DFT results

## Ge5 Si1 (Pbam), carriers: electrons, per-atom: 0.1
r²SCAN results
superconducting temperature with 0.1 electrons per atom in r2SCAN: 3.6 K
superconducting temperature by anisotropic theory with 0.1 electrons per atom in r2SCAN: 3.6 K
electron-phonon coupling λ with 0.1 electrons per atom in r2SCAN: 0.69
logarithmic mean energy of the phonons that couple with 0.1 electrons per atom in r2SCAN: 10.4 meV

## Cd1 O2 Sr1 (R-3m), carriers: electrons, per-atom: 0.1
r²SCAN results
superconducting temperature with 0.1 electrons per atom in r2SCAN: 16.9 K
superconducting temperature by anisotropic theory with 0.1 electrons per atom in r2SCAN: 16.7 K
electron-phonon coupling λ with 0.1 electrons per atom in r2SCAN: 1.18
logarithmic mean energy of the phonons that couple with 0.1 electrons per atom in r2SCAN: 16.0 meV

## beta-cristobalite-type GeO2 (I-42d), carriers: electrons, per-atom: 0.1
r²SCAN results
superconducting temperature with 0.1 electrons per atom in r2SCAN: 8.0 K
superconducting temperature by anisotropic theory with 0.1 electrons per atom in r2SCAN: 8.2 K
electron-phonon coupling λ with 0.1 electrons per atom in r2SCAN: 0.75
logarithmic mean energy of the phonons that couple with 0.1 electrons per atom in r2SCAN: 19.6 meV